Simulation summary

monoclinic Mn₃SiS₂F₆ (C2) / r²SCAN+U / bulk over shear modulus: 2.99 / longitudinal sound speed: 5.05 km/s / transverse sound speed: 2.43 km/s / mean sound speed: 2.73 km/s / Debye temperature: 336 K / minimum lattice thermal conductivity: 0.94 W/(m K)
trigonal PaNbVO₆ (P3̄1c) / r²SCAN+U / mean Bader charge (Pa): 2.89 e / mean Bader charge (Nb): 2.90 e / mean Bader charge (V): 1.65 e / mean Bader charge (O): -1.24 e
tetragonal HfZrMoAu (P4mm) / DFT (r2SCAN) / permittivity at 633 nm (ε1): 3.4 / permittivity at 633 nm (ε2): 19
orthorhombic potassium selenide (Pnma) / r²SCAN+rVV10 / distance to the next valence band: 0.00 eV
TlBa2OsO6 (C2/m) / DFT (r2SCAN) / sizes of spin moments (with spin-orbit coupling, Os): 0.37 μB
triclinic C₆H₁₈HgMnN₄Sb₂Se₅ (P1̄), recoil-free γ-ray resonance absorption by antimony-121 / r²SCAN+rVV10 / mean isomer shift against InSb: -4.43 mm/s
Cs6VAs4 (P63mc) / r²SCAN+rVV10 / net moment: 0.0 μB per atom
trigonal LaCrTiO₆ (P3̄1c) / r²SCAN+U / electron density of states mass: 3.4 m_e / effective density of conduction states at 300 K: 1.6e+20 per cm³ / distance to the next conduction band of its spin: 0.00 eV / distance to the conduction bottom of the other spin: 1.13 eV / hole mass: 4.0 m_e / hole density of states mass: 5.6 m_e
tetragonal Y₅AuTe₄ (I4/m) / r²SCAN+rVV10 / resistivity times mean free path along worst axis: 71.6 ×10⁻¹⁶ Ω m²
monoclinic In₂Ga₃Sn (C2/c), recoil-free γ-ray resonance absorption by tin-119 / DFT (r2SCAN) / isomer shift against CaSnO3 or SnO2 (Sn): 2.76 mm/s / quadrupole splitting (Sn): -0.44 mm/s / field gradient Vzz (Sn): 5.13 ×10²¹ V/m² / field gradient's asymmetry (Sn): 0.53
tetragonal La₉Ga₄ (I4/m) / DFT (r2SCAN) / shear modulus: 15.4 GPa / Young's modulus: 41.0 GPa / Poisson ratio: 0.33 / density: 6.34 g/cm³ / hydrostatic bulk modulus: 39.5 GPa / universal anisotropy index: 2.7
Li2ScTiS4 (P2/m) / hybrid DFT (HSE06) / calculated band gap: 1.1 eV
TaCu (P4/nmm) / DFT (r2SCAN) / states at Fermi level with spin-orbit coupling: 0.78 per eV per atom / cohesive energy with spin-orbit coupling: 5.65 eV/atom
monoclinic Ba₃Pt₃Zn (C2/m) / DFT (r2SCAN) / mean Bader charge (Ba): 1.22 e / mean Bader charge (Pt): -1.29 e / mean Bader charge (Zn): 0.23 e
hexagonal Mg₃Pt₂Sn₂ (P6₃/mmc) / DFT (r2SCAN) / mean Bader charge (Mg): 1.54 e / mean Bader charge (Pt): -2.59 e / mean Bader charge (Sn): 0.28 e
orthorhombic ScNbAs (Pnma) / DFT (r2SCAN) / interband ε2 (0.5 eV): 22 / interband ε2 (0.75 eV): 33 / interband ε2 (1 eV): 25 / interband ε2 (1.25 eV): 24 / interband ε2 (1.5 eV): 23 / interband ε2 (2 eV): 22